When an adatom of fluorine on the (111)-oriented rhodium surface (weakest-bound F at 5.3 atoms/nm² (3/cell), most stable site, others still adsorbed) is calculated with rev-vdW-DF2, the wavenumber ν̃ of the lowest of three localised fluorine vibrations in a static lattice is 98 cm^-1, the F vib. freq. (fixed host, 2nd highest of 3 modes) is 102 cm^-1 and the highest of the three vibrational frequencies of F (host atoms fixed) is 331 cm^-1.
We ran rev-vdW-DF2 on the transition state for F diffusion into Al/Rh-terminated RhAl(110) (the most weakly bound atom of an adsorbed layer of 10.6 F atoms/nm² (8 per cell), with the others left on the surface, between its most stable site on the surface and that 2.15 to 4.3 Å deep) (remark: the layer reconstructs the surface, and other reconstructions may be lower) and found that its lower of the two F vibrational frequencies perpendicular to the path (host atoms fixed) is 353 cm^-1 and its wavenumber ν̃ of the higher of two localised F modes across the path in a static lattice is 487 cm^-1.
When an additional F atom in a-Al60Ti40 (in one cell, at the highest saddle of the easiest endless path, with nearby atoms Al 1.91, Al 1.99, Ti 2.09 Å away) is calculated with r2SCAN (remark: a learned potential made the glass; no mode is imaginary here, as the unstable one also moves the host), the wavenumber of the lowest of three localised fluorine modes in a rigid host is 81 cm^-1, the intermediate of the three vibrational eigenfrequencies of the F atom in a static host is 248 cm^-1 and the highest of the three F vibrational frequencies with host atoms fixed is 288 cm^-1.
When interstitial F in the subsurface of Si-terminated Mo3Si(110) (least strongly bound atom of the F adlayer (4.4 nm⁻², 3 per cell), lowest-energy site at a depth of 2.15 to 4.3 Å, other adatoms remaining on the surface) is calculated with rev-vdW-DF2, the wavenumber ν̃ of the lowest of three localised fluorine vibrations in a static lattice is 326 cm^-1, the F vib. freq. (fixed host, 2nd highest of 3 modes) is 372 cm^-1 and the highest of the three vibrational frequencies of F (host atoms fixed) is 490 cm^-1.